Calculated properties

According to HSE, Li substituting for Zn (Li_Zn) (site 2 of 3) in ordered CaZn2Ga1.5Al0.5 (space group P-4m2, no. 115) (on 1 of 16 sublattice sites) has a substitutional energy of 0.26 eV.
According to HSE, Ga substituting for Au in BaAu4Bi (space group F-43m) (1 in 16) has a substitutional energy of 0.05 eV.
At the AM05 level, a neutral Mg-on-Rh antisite in Mg2RhAu (space group P4/mmm) (32-atom cell) shows a DOS within ~0.4 eV of EF of 0.317 states/eV per atom.
According to DFT-LDA, K4TlInCl6 (space group C2/m) has a K2TlCl3–K2InCl3 mixing energy (Immm endmembers as reference) of -0.109 meV/atom.
At the DFT-LDA level, moissanite-6H (silicon carbide) shows a computed largest Eg near the Fermi energy of 1.973 eV and a computed energy of the lowest unoccupied state relative to the highest occupied state of 1.973 eV. In the lab, SiC (P63mc) shows a band gap of 2.86 eV (α (mainly 6H), 298 K).
According to GGA-PBEsol, a (0 0 1)-oriented surface of LiCaBi (space group Pnma, no. 62) (thickness t = 12.6 Å) has an electron affinity of 2.22 eV.
According to HISS, a neutral Si self-interstitial (Si_i) in Mg2LaSi2 (space group P4/mmm, no. 123) (supercell of 40 atoms) has a DOS within ~0.4 eV of EF of 0.258 states/eV per atom.
At the GGA-PBEsol level, a (10-10)-oriented surface of Sc3RuPt2 (space group P-3m1, no. 164) (thickness t = 7.9 Å) shows an E_vac − EF of 3.62 eV.
At the MS-B86bl level, Pt2PdCu3 (space group P4/mmm, no. 123) shows a DOS within ~0.2 eV of EF of 1.027 states/eV per atom.
At the GGA-PBEsol level, a (001) thin film of AuBi (thickness of about 12 Å, with substitution of the outermost Au by Pd) shows an average nearest-neighbour interatomic distance of 2.771 Å, a z_max − z_min of the atomic positions of 8.858 Å and a minimum distance d_min from a substitution site to any atom in the rest of the slab of 2.759 Å.
At the GGA-PBEsol level, the neutral Si vacancy (V_Si) in Sc2Co2Si (space group P-1, no. 2) (supercell of 30 atoms) (remark: doubtful: the average over energy may be far from the value at the Fermi level itself, and can even change the other way) shows a DOS within ~0.4 eV of EF of 0.917 states/eV per atom.
At the r²SCAN level, neutral Zn on the Ca site (Zn_Ca) (9-fold site) in Ca3Ni2Zn2Sb4 (space group P-3m1, no. 164) (33-atom cell, μi = μi(pure element)) shows a formation energy of 2.90 eV.
At the GGA-PBEsol level, a (1 1 0)-oriented surface of MgMnAu2 (space group P4/mmm, no. 123) (thickness t = 4.5 Å) (remark: doubtful) shows a DOS within ~0.2 eV of EF of 0.505 states/eV per atom and a degree of spin polarisation around EF of -21.80 %.
According to HSE, the (110) surface of Mn3Co5Ni2 (space group P4/mmm) (6.9 Å film) (remark: not the ground state) has a DOS within ~0.2 eV of EF of 0.228 states/eV per atom, a degree of spin polarisation around EF of 13.55 % and a maximum local spin moment of 4.241 μB.
At the optB88-vdW level, HgAsP (space group R3m) shows a DOS within ~0.2 eV of EF of 0.036 states/eV per atom.
According to HSE, Hf4AuSnN2 (space group P-6m2, no. 187) has a DOS within ~0.4 eV of EF of 0.282 states/eV per atom.